DFT results

Ga4Al2PAs5 in Cm, +1.5% biaxial strain in the (100) plane
functional: r2SCAN
hole mass (harmonic mean over directions): 0.186 m_e